At the SOGGA level, In₂SnGeSe₄ (P2/m) shows a formation energy of -0.35 eV per atom.
According to PBE+U, EuPt₂C (P6₂22) has a formation energy of -0.30 eV per atom.
According to RPA@r2SCAN, dinickel phosphide (Ni₂P) (I4/mcm) has a formation energy of -0.17 eV per atom. Experimentally, Ni2P (P-62m) has a formation enthalpy of -44 kcal/mol, or -0.636 eV/atom (298 K).
At the revTPSS level, KLaHf₂O₆ (P4/mmm) shows a formation energy of -3.31 eV per atom.
At the optB88-vdW level, Nb2Sn3S10 (C2/m) (remark: doubtful: it includes the strain energy of another functional's geometry) shows a formation energy of -0.76 eV per atom.
At the DFT (r2SCAN) level, Sc₂HfNiCu₂Al₃ (Amm2) shows a formation energy of -0.55 eV per atom.
According to MACE-MPA-0 (machine-learned potential), RhCu₅ (P2/m) has a formation energy of 0.02 eV per atom.
According to RPA@PBEsol, CoNiAs (F4̄3m) (remark: doubtful: it includes the strain energy of another functional's geometry) has a formation energy of -0.12 eV per atom.
According to LAK, Ti₃C₂N (Immm) (remark: doubtful: it includes the strain energy of another functional's geometry) has a formation energy of -1.28 eV per atom.
According to SevenNet-l3i5 (machine-learned potential), CuSnCl₃ (Pm) (remark: doubtful) has a formation energy of -0.79 eV per atom.
According to PET-MAD-S 1.6 (machine-learned potential), CdZn₂HgS₄ (I4̄) has a formation energy of -0.77 eV per atom.
According to MACE-MPA-0 (machine-learned potential), TiTaW₃ (Fmm2) has a formation energy of -0.04 eV per atom.
According to r2SCAN+D3(BJ), Zr₄SnS₁₀ (C2/m) has a formation energy of -1.59 eV per atom.
At the vdW-DF-C09 level, La₂C₂As₄ClF (Pm) (remark: doubtful: it includes the strain energy of another functional's geometry) shows a formation energy of -0.61 eV per atom.
At the PET-OMat-S (machine-learned potential) level, Nb₄W₂Mo₃ (P3̄m1) shows a formation energy of -0.07 eV per atom.
At the hybrid DFT (HSE06) level, Zr₂Au₂C (R3̄m) shows a formation energy of -0.64 eV per atom.
At the RPA@r2SCAN level, ZnLi7 (Fm-3m) (remark: doubtful: it includes the strain energy of another functional's geometry) shows a formation energy of -0.02 eV per atom.
At the DFT (LDA) level, Sr₃Bi₂O₈ (R3̄m) (remark: doubtful: it includes the strain energy of another functional's geometry) shows a formation energy of -1.96 eV per atom.
At the r2SCAN+D3(BJ) level, Pt3NiS8 (R-3m) shows a formation energy of -0.46 eV per atom.
At the DFT (r2SCAN) level, Cs₂PuO₂Br₄ (C2/m) (remark: doubtful: it includes the strain energy of another functional's geometry) shows a formation energy of -2.20 eV per atom.
According to r2SCAN-L, Cu₇Pb (Fm3̄m) has a formation energy of 0.20 eV per atom.
At the SevenNet-0 (machine-learned potential) level, Ta₄V₅ (P3̄m1) shows a formation energy of -0.01 eV per atom.
At the MS-B86bl level, MnCo₃Fe₂Ni₂ (P4̄m2) (remark: not the ground state; doubtful: it includes the strain energy of another functional's geometry) shows a formation energy of -0.01 eV per atom.
According to DFT (LDA), BaPt₃Cu₂ (P6/mmm) has a formation energy of -0.50 eV per atom.